Simulation summary

compound, case, method, remark, ΔE‡ (relative to the separated gas molecule and glass) [eV]
hydrogenated amorphous silicon carbide (SiC:H) with 42% H (modelled as Si40C44H60), "reaction Si-Si + HCl → Si-Cl + H-Si of one molecule with one Si-Si bond, lowest found in a search over such bonds", rev-vdW-DF2 on r2SCAN+rVV10 geometries, "barely checked against measurements; the glass is a bond-switching model; probably about 0.2 eV too low, to judge by coupled cluster on molecules", 0.29